Computed values

Within LAK on r2SCAN geometries, a Zn atom (bonded to 4 O; 2.64 Å from the defect) at an O vacancy holding one H (charge +1; as H on metal; the missing O was bonded to 1 In and 3 Zn; nearest metals Zn at 1.8 Å, In at 2.1 Å, Zn at 2.5 Å, Zn at 2.6 Å and Zn at 2.9 Å) in amorphous indium zinc oxide with an atomic In:Zn ratio of 1:3 (remark: such values missed their lab check; a learned potential made the glass) is found to have an electric quadrupole interaction constant C_Q(⁶⁷Zn) of 30.2 MHz.
Within transition-state theory on RPBE//r2SCAN+rVV10, the reaction Co(CO)3(NO) → Co(CO)2(NO)* + CO (neutral ligand's displacement) on monoclinic HfO2(-111) with hydroxyl coverages of 2.3 OH/nm² (terminal) and 2.3 OH/nm² (bridging) (lateral cell area of 1.31 nm²) (remark: not checked against measurements; a higher saddle may lie on the way) is found to have a log10 of the reaction rate per free site in s⁻¹ from the gas at 1 Torr and 100 °C of -24.3, a log10 of the reaction rate per free site in s⁻¹ from the gas at 1 Torr and 200 °C of -19.1, a log10 of the reaction rate per free site in s⁻¹ from the gas at 1 Torr and 300 °C of -15.6 and a log10 of the reaction rate per free site in s⁻¹ from the gas at 1 Torr and 400 °C of -13.1.
Pca2₁ Hf0.5Zr0.5O2 with 6.25% Sn on the cation sites ((001) film, -2% biaxial strain, Hf15Zr15Sn2O64 SQS cell, homogeneous polarization switching via the tetragonal phase) was studied in HSE06 on r2SCAN+rVV10 geometries, where its calculated Eg (at the transition state) equals 5.71 eV.
Within r2SCAN+rVV10, a free-standing (111) film of 6 cation layers cut from monoclinic (P21/c) HfO2 (bare, doped with 1 Ti for Hf per 49 Å² cell, dopants in the outermost cation layer) (remark: not checked against measurements) is found to have a mean effective coordination number (ECoN) of Ti of 3.8, an average Ti–ligand distance in the first coordination shell of 1.862 Å, an average Bader charge on the titanium atoms of 2.26 e and an avg. bond-vector change (far from dopants) of 0.01 Å.
subsurface S migration toward the (110) surface of Ta (sulfur at 1.6 atoms per nm², moving from its lowest energy minimum at depths of 2.15 to 4.3 Å to its lowest at depths up to 2.15 Å) was studied in RPBE on rescaled rev-vdW-DF2 geometries (remark: not checked against measurements; the saddle leads to a state with a displaced host atom), where its overall barrier height excluding zero-point energy equals 1.56 eV.
An In atom (bonded to 5 O; to 6 O without the defect; 2.88 Å from the defect) at an O vacancy (charge 0; the missing O was bonded to 3 In and 1 Zn; nearest metals Zn at 1.6 Å, In at 2.0 Å, In at 2.0 Å, In at 2.9 Å and In at 3.1 Å) in amorphous indium zinc oxide with an atomic In:Zn ratio of 1:1 was studied in DFT-r2SCAN (remark: such values missed their lab check, which had only other elements; a learned potential made the glass), where its QCC C_Q for In-115 equals 140 MHz and its electric field gradient asymmetry parameter equals 0.15.
Within DFT-r2SCAN, V_W on the Si-terminated C11b WSi2(112) surface (as-cleaved surface cell kept, top atoms shifted to the lowest minimum found) (remark: this method missed its lab check on pure metals' adatoms; its lowest form is Si vacancy plus W vacancy plus Si adatom; a lower path may exist; may depend on the cell's size; this form of the face wouldn't be stable in equilibrium) is found to have a migration barrier along [11-1] of 4.55 eV, a migration barrier along [11-1] relative to the lowest metastable state on the path of 4.08 eV, a migration barrier across [11-1] of 4.49 eV and a hopping barrier across [11-1] measured from the deepest metastable state on the hop path of 4.02 eV.
Within ωB97M-V//ωB97X-D3(BJ), the gas-phase dissociation YH(NEtMe)2 → YH(NEtMe) + NEtMe (remark: not checked against measurements) is found to have a BDE at 0 K of 3.71 eV.
Within DFT-PBEsol, the band of the O-H stretch of weakly hydrogen-bonded OH bonded to Si (one mode per cell) at the reacting site before the step Zn-O-H* + Hf(NMe2)4 → Zn-O-Hf(NMe2)3* + HNMe2 (earlier: ZnMe2 binds at O-H and loses Me as CH4, then H2O replaces the grafted group's Me with OH, releasing CH4) on α-cristobalite SiO2(101) with 4.9 single silanols per nm² (1.6 nm² cell) (remark: such values missed their lab check in r2SCAN+rVV10) is found to have a harmonic vibrational wavenumber ν̃ of 3494 cm-1.
The V_C–N complex in tungsten semicarbide [P-31m, no. 162] (lowest in energy of the symmetry-distinct C sites, N–W coordination number 6) was studied in DFT-r2SCAN (remark: not checked against measurements; the lowest interstitial has a host atom off its site, which may take a high barrier to reach; in the undisturbed crystal it would dissolve less, bind to vacancies more strongly and perhaps move faster; includes the vacancy's move to another kind of site), where its vacancy trapping energy of interstitial nitrogen neglecting zero-point energy (positive when trapping is favorable) equals 1.14 eV and its binding energy Eb between the vacancy and the N interstitial (zero-point vibrations included, positive if binding is favourable) equals 1.13 eV.
Within PBEsol on rescaled r2SCAN geometries, a substrate-free layer, 0.66 nm thick, parallel to the (112) plane of niobium monophosphide [I4_1md, no. 109] (6 atomic layers thick, inequivalent surfaces, Nb-terminated top covered by an ordered oxygen overlayer at 3.4 atoms nm⁻²) (remark: this method missed its lab check on elements' work functions) is found to have a mean work function φ (upper and lower surfaces) of 4.67 eV.
Within HSE06 at r2SCAN's lattice, boron substituting for carbon paired with boron substituting for silicon in 4H-carborundum (4H polytype, charge -1, Cs symmetry, local vibrational mode: the only one, mainly a stretch of C-B, in a phonon gap) (remark: its lab check passed, but had no case like this) is found to have an ω_harm of 730 cm-1.
Within r2SCAN+rVV10 + transition-state theory with a kT/h prefactor, a regular Si-O bond near the interface of SiO2 on Si0.75Ge0.25(001) strained to Si (0.6 Å into the Si0.75Ge0.25 from interface 1, total charge 0, reaction: Si-O + NH3 → Si-NH2 + H-O) (remark: one path at one site in one model; the bonds that change differ from those named; not checked against measurements) is found to have a log10 of the forward rate constant (s⁻¹) from the ZPE-corrected barrier at 125 °C of -8.5 and a log10 of the forward rate constant (s⁻¹) from the ZPE-corrected barrier at 400 °C of 0.5.
Within rev-vdW-DF2, B ingress at the Si-terminated (111) face of NiSi2 (B areal density 2.0 nm⁻², initial state: most stable surface site, final state: most stable subsurface site no deeper than 2.58 Å) (remark: not checked against measurements; a lower route may have been missed; rough, as the saddle is mainly a motion of other atoms; the saddle leads to a state with a displaced host atom) is found to have a ZPE(TS) − ZPE(IS) of -0.02 eV and a pre-exponential factor k0 of the rate coefficient at 300 °C of 7.5e+12 s⁻¹.
gaseous SnHEt3 (name: triethylhydridotin) was studied in G0W0@ωB97X-D3(BJ)//ωB97X-D3(BJ), where its ionisation energy of occupied level 1, counted from the highest, degenerate levels grouped equals 9.5 eV.
The reaction 1/2 Br2(g) → Br(surface) on Br-adsorbed GaAs(110) (θ = 4.4 Br/nm², initially adsorbate-free surface) (A = 1.35 nm² per surface cell) was studied in r2SCAN+rVV10 (remark: this method missed its lab check on metals; a rebuilt layer, which a real surface needn't reach), where its average reaction energy from zero to this coverage equals -1.68 eV and its coverage-averaged reaction energy, 3.0 nm⁻² → this coverage equals -1.56 eV.